Calculations on trigonal Cr₂O₆Y (P-31m, trigonal) with DFT-LDA yield a DOS near EF (about ±0.4 eV) of 0.465 states/eV per atom, a spin polarization near EF of 98.79 % and a maximum spin magnetic moment on a single atom of 1.298 μ_B.
With hybrid DFT (HSE06), we obtain for Sn substituting for Sb in Gd4Sb3 (I-43d) (1 in 12) a DOS near EF (about ±0.4 eV) of 0.296 states/eV per atom, a spin polarization near EF of 87.62 %, a total magnetic moment per cell of 123 μ_B and a maximum spin magnetic moment on a single atom of 7.448 μ_B.
With HISS, we obtain for the Nb_Ti defect in δ′-dititanium nitride (on 1 of 20 sublattice sites) a DOS near EF (about ±0.4 eV) of 0.300 states/eV per atom.
With DFT (PBEsol), we obtain for the Se_S defect in WC-type hafnium monosulfide (on 1 of 18 sublattice sites) a DOS near EF (about ±0.4 eV) of 0.113 states/eV per atom.
Calculations on rhombohedral IrV₃Zr₂ (R-3m, rhombohedral) with TM (remark: doubtful: the average over energy may be far from the value at the Fermi level itself, and can even change the other way) yield a DOS near EF (about ±0.4 eV) of 0.841 states/eV per atom.
Calculations on tetragonal Au₄Mo (I4/m, tetragonal) with DFT (r2SCAN) yield a DOS near EF (about ±0.4 eV) of 0.923 states/eV per atom.
With DFT (r2SCAN), we obtain for the Si_C defect (site 2 of 6) in trigonal C₆Ta₃TiV₂ (P3m1, trigonal) (on 1 of 24 sublattice sites) (remark: doubtful: the cells may differ in a second way, such as a distortion that only some of them made, so their differences needn't come from the stated change) a DOS near EF (about ±0.4 eV) of 0.374 states/eV per atom.
Calculations on the K_Sr defect in cubic BaMgO₆SrTa (F-43m, cubic) (on 1 of 4 sublattice sites) with DFT (PBEsol) yield a DOS near EF (about ±0.4 eV) of 0.758 states/eV per atom.
Calculations on the Pb_Al defect in tetragonal AlMnSi (P4/nmm, tetragonal) (on 1 of 8 sublattice sites) with DFT (PBEsol) yield a DOS near EF (about ±0.4 eV) of 0.580 states/eV per atom, a spin polarization near EF of -40.23 %, a total magnetic moment per cell of 10.92 μ_B and a maximum spin magnetic moment on a single atom of 1.705 μ_B.
With DFT (r2SCAN), we obtain for the Cu_Co defect (site 1 of 2) in cubic CoMg (Fd-3m, cubic) (on 1 of 12 sublattice sites) a DOS near EF (about ±0.4 eV) of 0.624 states/eV per atom, a spin polarization near EF of -43.60 %, a total magnetic moment per cell of 17.66 μ_B and a maximum spin magnetic moment on a single atom of 1.948 μ_B.
With DFT (PBEsol), we obtain for a neutral Co-on-Ni antisite (site 1 of 4) in IrCoNi4Al6 (I4mm) (24-atom cell) a DOS near EF (about ±0.4 eV) of 0.500 states/eV per atom, a spin polarization near EF of 0.29 %, a total magnetic moment per cell of 0.206 μ_B and a maximum spin magnetic moment on a single atom of 0.106 μ_B.
Calculations on the Hf_Nb defect in delta′-niobium nitride (on 1 of 18 sublattice sites) with DFT (r2SCAN) yield a DOS near EF (about ±0.4 eV) of 0.229 states/eV per atom.